Computed values

We ran DFT (PBEsol) on the point defect V_As[0] (site 2 of 2) in ordered AlP0.25As0.5Sb0.25 (R3m) (32-atom cell) (remark: doubtful) and found that its net spin magnetization integrated over the cell is 0.333 μB and its maximum local spin moment is 0.029 μB.
When a neutral Bi interstitial in CuBiSCl2 (Cmcm) (30-atom cell) is calculated with DFT (LDA) (remark: doubtful), the net spin magnetization integrated over the cell is 0.000 μB and the maximum local spin moment is 0.000 μB.